- amorphous In-Ga-Zn oxide (In:Ga:Zn = 1:1:4), Zn atom (bonded to 4 O at 1.93 to 1.98 Å), defect-free, quenched sample 6: HSE06 on r2SCAN geometries (remark: such values missed their lab check; a learned potential made the glass) ⁶⁷Zn NQCC (C_Q) 11.7 MHz
- amorphous indium gallium zinc oxide with an atomic ratio of In:Ga:Zn = 1:3:6, Zn atom (bonded to 5 O; 3.83 Å from the defect) at an O vacancy with one H 3.6 Å away (charge -1; as H on metal; the missing O was bonded to 4 Zn; the metals nearest to the vacant site are Zn at 1.6 Å, In at 1.6 Å, Zn at 1.9 Å, Zn at 3.3 Å and Zn at 3.5 Å): LAK on r2SCAN geometries (remark: such values missed their lab check; a learned potential made the glass; metals trap two of the electrons, and in HSE06 such forms are almost never as stable as charge +1) ⁶⁷Zn NQCC (C_Q) 17.6 MHz
- amorphous ternary oxide containing gallium and zinc in a mole ratio of 2 to 1, Zn atom (bonded to 3 O and 1 H; to 3 O without the defect; 1.73 Å from the defect) at interstitial H (charge -1; as H on metal; nearest metals Zn at 1.7 Å, Zn at 1.7 Å, Ga at 2.5 Å, Ga at 3.1 Å and Ga at 3.3 Å): LAK on r2SCAN geometries (remark: such values missed their lab check; a learned potential made the glass; usually not the lowest form at this charge; includes a lasting rearrangement of the glass) ⁶⁷Zn NQCC (C_Q) 21.0 MHz
- amorphous ternary oxide containing indium and zinc in a mole ratio of 1 to 2, Zn atom (bonded to 4 O at 1.96 to 2.01 Å) (the higher in coupling of 2 such), quenched structure 6, no defects: r²SCAN (remark: such values missed their lab check; a learned potential made the glass) ⁶⁷Zn NQCC (C_Q) 32.9 MHz, asymmetry η$_Q$ of the quadrupole coupling tensor 0.13
- amorphous ternary oxide containing indium and zinc in a mole ratio of 1 to 3, Zn atom (bonded to 4 O at 1.94 to 2.02 Å), quenched structure 6, no defects: r²SCAN (remark: such values missed their lab check; a learned potential made the glass) ⁶⁷Zn NQCC (C_Q) -13.0 MHz, asymmetry η$_Q$ of the quadrupole coupling tensor 0.40
- amorphous ternary oxide containing indium and zinc in a mole ratio of 1 to 5, Zn atom (bonded to 5 O; 3.55 Å from the defect) at interstitial H (charge -1; as a hydroxyl; nearest metals Zn at 2.4 Å, Zn at 2.4 Å, In at 2.6 Å, Zn at 2.7 Å and In at 2.9 Å): r²SCAN (remark: such values missed their lab check; a learned potential made the glass; it may ionize in a larger cell; metals trap two of the electrons, and in HSE06 such forms are almost never as stable as charge +1) ⁶⁷Zn NQCC (C_Q) -16.1 MHz, asymmetry η$_Q$ of the quadrupole coupling tensor 0.37
- amorphous ternary oxide containing gallium and zinc in a mole ratio of 1 to 2, Zn atom (bonded to 4 O; 3.90 Å from the defect) at an O vacancy holding one H (charge +1; as H on metal; the missing O was bonded to 1 Ga and 3 Zn; nearest metals Ga at 1.9 Å, Zn at 2.0 Å, Zn at 2.5 Å, Zn at 2.6 Å and Zn at 3.5 Å): HSE06 on r2SCAN geometries (remark: such values missed their lab check; a learned potential made the glass) ⁶⁷Zn NQCC (C_Q) 23.4 MHz
- amorphous indium gallium zinc oxide with an atomic ratio of In:Ga:Zn = 1:4:1, Zn atom (bonded to 5 O; 3.24 Å from the defect) at interstitial H (charge -1; as a hydroxyl; nearest metals Ga at 2.4 Å, Zn at 2.5 Å, Ga at 2.8 Å, In at 2.8 Å and Zn at 3.0 Å): r²SCAN (remark: such values missed their lab check; a learned potential made the glass; metals trap two of the electrons, and in HSE06 such forms are almost never as stable as charge +1) ⁶⁷Zn NQCC (C_Q) 27.8 MHz, asymmetry η$_Q$ of the quadrupole coupling tensor 0.27
- amorphous ternary oxide containing gallium and zinc in a mole ratio of 1 to 1, Zn atom (with a share of the trapped electrons; neighbours O at 1.96, 2.10 and 2.13 Å; nearest metal Ga at 2.59 Å; 1.66 Å from the defect) at an O vacancy (charge 0; the missing O was bonded to 2 Ga and 1 Zn; nearest metals Ga at 1.6 Å, Zn at 1.7 Å, Ga at 2.8 Å, Zn at 3.0 Å and Ga at 3.2 Å): LAK on r2SCAN geometries (remark: such values missed their lab check; a learned potential made the glass) ⁶⁷Zn NQCC (C_Q) 29.9 MHz, asymmetry η$_Q$ of the quadrupole coupling tensor 0.87
- amorphous indium gallium zinc oxide with an atomic ratio of In:Ga:Zn = 1:1:2, Zn atom (bonded to 4 O; 3.40 Å from the defect) at an O vacancy with one H 3.4 Å away (charge -1; as H on metal; the missing O was bonded to 1 Ga and 3 Zn; the metals nearest to the vacant site are Zn at 1.5 Å, Ga at 1.6 Å, Zn at 2.8 Å, Zn at 3.3 Å and Zn at 3.4 Å): HSE06 on r2SCAN geometries (remark: such values missed their lab check; a learned potential made the glass; metals trap two of the electrons, and in HSE06 such forms are almost never as stable as charge +1) ⁶⁷Zn NQCC (C_Q) 34.7 MHz
- amorphous indium gallium zinc oxide with an atomic ratio of In:Ga:Zn = 5:1:6, Zn atom (bonded to 4 O; 3.81 Å from the defect) at interstitial H (charge -1; as H on metal; nearest metals Zn at 1.6 Å, Zn at 1.7 Å, In at 3.1 Å, In at 3.4 Å and Zn at 3.4 Å): HSE06 on r2SCAN geometries (remark: such values missed their lab check; a learned potential made the glass; usually not the lowest form at this charge; includes a lasting rearrangement of the glass) ⁶⁷Zn NQCC (C_Q) -28.5 MHz
- amorphous indium gallium zinc oxide with an atomic ratio of In:Ga:Zn = 3:2:1, Zn atom (bonded to 5 O; 3.86 Å from the defect) at an O vacancy (charge +2; the missing O was bonded to 1 In and 2 Ga; nearest metals Ga at 1.7 Å, In at 2.4 Å, Ga at 2.9 Å, Ga at 3.0 Å and In at 3.4 Å): LAK on r2SCAN geometries (remark: such values missed their lab check; a learned potential made the glass; includes a lasting rearrangement of the glass) ⁶⁷Zn NQCC (C_Q) 21.0 MHz
- amorphous indium gallium zinc oxide with an atomic ratio of In:Ga:Zn = 2:1:3, Zn atom (bonded to 3 O and 1 H; to 4 O without the defect; 1.68 Å from the defect) at an O vacancy holding two H (charge 0; as two H on metals; the missing O was bonded to 1 Ga and 3 Zn; nearest metals Zn at 1.9 Å, Zn at 2.0 Å, Zn at 2.5 Å, Ga at 3.2 Å and Zn at 3.3 Å): LAK on r2SCAN geometries (remark: such values missed their lab check; a learned potential made the glass) ⁶⁷Zn NQCC (C_Q) 11.9 MHz
- amorphous indium gallium zinc oxide with an atomic ratio of In:Ga:Zn = 10:1:1, Zn atom (bonded to 5 O; 3.07 Å from the defect) at interstitial H (charge +1; as a hydroxyl; nearest metals In at 2.7 Å, In at 2.7 Å, In at 2.9 Å, Zn at 3.1 Å and In at 3.1 Å): HSE06 on r2SCAN geometries (remark: such values missed their lab check; a learned potential made the glass) ⁶⁷Zn NQCC (C_Q) -29.8 MHz
- amorphous ternary oxide containing indium and zinc in a mole ratio of 5 to 1, Zn atom (bonded to 5 O at 1.93 to 2.14 Å), quenched structure 4, no defects: r²SCAN (remark: such values missed their lab check; a learned potential made the glass) ⁶⁷Zn NQCC (C_Q) -13.0 MHz, asymmetry η$_Q$ of the quadrupole coupling tensor 0.54
- amorphous InGaZnO$_4$ with a low mass density of 5.24 g cm⁻³, Zn atom (bonded to 4 O; 3.41 Å from the defect) at interstitial H (charge +1; as a hydroxyl; nearest metals Zn at 2.5 Å, Zn at 2.6 Å, Ga at 3.3 Å, Zn at 3.4 Å and In at 3.4 Å): HSE06 on r2SCAN geometries (remark: such values missed their lab check; a learned potential made the glass; includes a lasting rearrangement of the glass) ⁶⁷Zn NQCC (C_Q) 29.5 MHz
- amorphous indium gallium zinc oxide with an atomic ratio of In:Ga:Zn = 1:3:2, Zn atom (bonded to 4 O; 3.60 Å from the defect) at an O vacancy (charge 0; the missing O was bonded to 2 Ga and 2 Zn; nearest metals Zn at 1.5 Å, Ga at 1.5 Å, Zn at 2.3 Å, Ga at 2.3 Å and Ga at 3.5 Å): LAK on r2SCAN geometries (remark: such values missed their lab check; a learned potential made the glass; the sign means little, as η is near 1) ⁶⁷Zn NQCC (C_Q) 18.7 MHz
- amorphous ternary oxide containing gallium and zinc in a mole ratio of 1 to 5, Zn atom (bonded to 4 O; 3.03 Å from the defect) at interstitial H (charge +1; as a hydroxyl; nearest metals Zn at 2.5 Å, Zn at 2.5 Å, Zn at 2.6 Å, Zn at 2.8 Å and Zn at 2.9 Å): r²SCAN (remark: such values missed their lab check; a learned potential made the glass; includes a lasting rearrangement of the glass) ⁶⁷Zn NQCC (C_Q) 27.2 MHz, asymmetry η$_Q$ of the quadrupole coupling tensor 0.37
- amorphous indium gallium zinc oxide with an atomic ratio of In:Ga:Zn = 2:1:2, Zn atom (bonded to 4 O; 2.43 Å from the defect) at interstitial H (charge -1; as a hydroxyl; nearest metals Zn at 2.4 Å, In at 2.5 Å, Zn at 2.7 Å, In at 2.9 Å and In at 3.0 Å): LAK on r2SCAN geometries (remark: such values missed their lab check; a learned potential made the glass; it may ionize in a larger cell; metals trap two of the electrons, and in HSE06 such forms are almost never as stable as charge +1) ⁶⁷Zn NQCC (C_Q) -27.2 MHz
- amorphous ternary oxide containing indium and zinc in a mole ratio of 1 to 1, Zn atom (bonded to 4 O; 2.62 Å from the defect) at interstitial H (charge +1; as a hydroxyl; nearest metals Zn at 2.5 Å, Zn at 2.6 Å, Zn at 2.6 Å, In at 2.6 Å and In at 2.8 Å): LAK on r2SCAN geometries (remark: such values missed their lab check; a learned potential made the glass) ⁶⁷Zn NQCC (C_Q) 25.5 MHz
- amorphous ternary oxide containing indium and zinc in a mole ratio of 2 to 1, Zn atom (bonded to 4 O; 3.04 Å from the defect) at an O vacancy (charge +2; the missing O was bonded to 3 In; nearest metals In at 2.3 Å, In at 2.7 Å, In at 2.8 Å, Zn at 2.9 Å and Zn at 3.0 Å): r²SCAN (remark: such values missed their lab check; a learned potential made the glass; includes a lasting rearrangement of the glass) ⁶⁷Zn NQCC (C_Q) 23.8 MHz, asymmetry η$_Q$ of the quadrupole coupling tensor 0.58